[DD-PBE0 on HSE06 geometries] zinc-blende GaAs (F-43m), Ga_As–V_As pair, charge 0, spin 1/2, about C1 symmetry, nucleus: As with 4 Ga at 2.40 to 2.51 Å, 3.8 Å from the atom with the most spin: quadrupole coupling eQVzz/h of ⁷⁵As = -33.0 MHz, net spin on the atom (in its Voronoi cell) = 0.055 electrons